Computed values

polar orthorhombic ZrO2(111) thin film (space group Pca2_1) with vanadium-terminated VN(111) top and bottom electrodes shorted together, 6 cation planes thick, rock-salt VN strained to fit the film, abrupt single-domain model, polarization counted from cubic fluorite, at the interface that the polarization points away from; r2SCAN+rVV10 (remark: not checked against measurements; the electrode is strained by up to 6.5%; an electrode reconstructed; the film became distorted at an interface); 2D density of O(film)···V(electrode) close contacts: 24.1 per nm²; shortest distance from a film oxygen atom to an electrode vanadium atom: 2.03 Å; average contact length d_avg from oxygen in the film to vanadium in the electrode: 2.16 Å; 2D density of Zr(film)···V(electrode) close contacts: 35.0 per nm²; shortest distance from a film zirconium atom to an electrode vanadium atom: 2.73 Å; average contact length d_avg from zirconium in the film to vanadium in the electrode: 3.27 Å